{"compound": "tetragonal Pt5CuSi", "space_group": "P4/mmm, No. 123", "method": "HISS+SOC", "electronic density of states near the Fermi level (within about 0.2 eV) [states/eV per atom]": 0.497}
{"compound": "ZrPt2SSe5", "space_group": "P3m1", "method": "LDA", "electronic density of states near the Fermi level (within about 0.2 eV) [states/eV per atom]": 0.090}
{"compound": "monoclinic Sc6Te2S", "space_group": "C2/m, No. 12", "method": "LDA", "electronic density of states near the Fermi level (within about 0.2 eV) [states/eV per atom]": 0.799}
{"compound": "monoclinic YScNb3C4", "space_group": "Cm, No. 8", "system": "biaxially strained by +2.4% in the (001) plane", "method": "HSE06", "electronic density of states near the Fermi level (within about 0.2 eV) [states/eV per atom]": 0.271, "strain energy per atom [meV per atom]": 21.14, "average of the two in-plane principal stresses (tension taken as positive) [GPa]": 10.12}
{"compound": "rhombohedral Zr2InB", "space_group": "R-3m, No. 166", "method": "PBEsol+SOC", "electronic density of states near the Fermi level (within about 0.2 eV) [states/eV per atom]": 0.599, "average electron speed at the Fermi level [10⁵ m/s]": 4.046}
{"compound": "orthorhombic Li4FeAs2", "space_group": "Immm, No. 71", "method": "SOGGA", "electronic density of states near the Fermi level (within about 0.2 eV) [states/eV per atom]": 0.536, "DOS spin polarization near EF [%]": -43.04, "largest single-site spin moment (m_max) [μ_B]": 2.774}
{"compound": "Zr2Ru3PtSi2Ge", "space_group": "Amm2", "method": "HSE06", "remark": "doubtful: the average over energy may be far from the value at the Fermi level itself, and can even change the other way", "electronic density of states near the Fermi level (within about 0.2 eV) [states/eV per atom]": 0.400}
{"compound": "orthorhombic Fe2Co4Si3Ge", "space_group": "Pmm2, No. 25", "system": "uniaxial strain ε = +2% along [001]", "method": "PBEsol", "electronic density of states near the Fermi level (within about 0.2 eV) [states/eV per atom]": 0.753, "DOS spin polarization near EF [%]": -25.87, "largest single-site spin moment (m_max) [μ_B]": 1.984, "strain energy per atom [meV per atom]": 3.721, "uniaxial tensile stress (negative in compression) [GPa]": 5.315}